Computed values

Compound, Symmetry, Functional, Result
InSb3S6, "Cmc2_1, orthorhombic", r²SCAN+SOC, energy separation of the spin-split valence bands 23 meV; spin splitting of the conduction band 0.00 meV; spin-splitting strength α in the conduction band 0.18 eV Å
Y4N2S3, Pnnm, r²SCAN+SOC, energy separation of the spin-split valence bands 0.00 meV; spin-splitting parameter α of the valence band 0.00 eV Å; spin splitting of the conduction band 0.00 meV; spin-splitting strength α in the conduction band 0.00 eV Å
C11H15N5O2, "P-1, triclinic", r²SCAN+SOC, energy separation of the spin-split valence bands 0.00 meV; spin-splitting parameter α of the valence band 0.00 eV Å; spin splitting of the conduction band 0.00 meV; spin-splitting strength α in the conduction band 0.00 eV Å
orthorhombic AgSCN, "Pnnm, orthorhombic", r²SCAN+SOC, energy separation of the spin-split valence bands 0.00 meV; spin-splitting parameter α of the valence band 0.00 eV Å; spin splitting of the conduction band 0.00 meV; spin-splitting strength α in the conduction band 0.00 eV Å
C6H8K2O8, "P2_1/c, monoclinic", r²SCAN+SOC, energy separation of the spin-split valence bands 0.00 meV; spin-splitting parameter α of the valence band 0.00 eV Å; spin splitting of the conduction band 0.00 meV; spin-splitting strength α in the conduction band 0.00 eV Å
Ag2TeSeS2, "Cc, monoclinic", r²SCAN+SOC, energy separation of the spin-split valence bands 29 meV; spin-splitting parameter α of the valence band 0.48 eV Å; spin splitting of the conduction band 13 meV; spin-splitting strength α in the conduction band 0.19 eV Å
Cs3SbF8, "P6_3mc, hexagonal", r²SCAN+SOC, energy separation of the spin-split valence bands 0.00 meV; spin splitting of the conduction band 0.00 meV
SrNb8O14 (strontium niobium oxide), "Pbam, orthorhombic", r²SCAN+SOC, energy separation of the spin-split valence bands 0.00 meV; spin-splitting parameter α of the valence band 0.00 eV Å; spin splitting of the conduction band 0.00 meV; spin-splitting strength α in the conduction band 0.00 eV Å
Pa2SCl8, "C2/m, monoclinic", r²SCAN+SOC, energy separation of the spin-split valence bands 0.00 meV; spin-splitting parameter α of the valence band 0.00 eV Å; spin splitting of the conduction band 0.00 meV; spin-splitting strength α in the conduction band 0.00 eV Å
K2NaLaF6 (potassium sodium lanthanum fluoride), "P2_1/c, monoclinic", r²SCAN+SOC, energy separation of the spin-split valence bands 0.00 meV; spin-splitting parameter α of the valence band 0.00 eV Å; spin splitting of the conduction band 0.00 meV; spin-splitting strength α in the conduction band 0.00 eV Å
Cu2C5NH4SBr, "Pc, monoclinic", r²SCAN+SOC, energy separation of the spin-split valence bands 18 meV; spin-splitting parameter α of the valence band 0.06 eV Å; spin splitting of the conduction band 0.00 meV
K2SrHgCl6 (potassium strontium mercury chloride), "R3, rhombohedral", r²SCAN+SOC, energy separation of the spin-split valence bands 0.00 meV; spin splitting of the conduction band 0.00 meV